T-phase (P42/nmc) ZrO₂ (110) film with 4 layers of metal ions and vacuum on both sides, indexed in a 3.6 × 3.6 × 5.2 Å basis, double-sided H₂O adsorption, 2 per side per 26 Å² cell by PBEsol on r²SCAN+rVV10 geometries (remark: the same calculation in r2SCAN+rVV10 missed its lab check; the bare film was held to its symmetry) → adsorption energy per H₂O relative to the bare film (negative if favorable) -1.918 eV
T-phase (P42/nmc) HfO₂ (100) film with 8 layers of metal ions and vacuum on both sides, indexed in a 3.6 × 3.6 × 5.2 Å basis, double-sided HCl adsorption, 1 per side per 37 Å² cell by LDA on r²SCAN+rVV10 geometries (remark: not checked against measurements; rough, as the bare film leaves this phase) → adsorption energy per HCl relative to the bare film (negative if favorable) -2.027 eV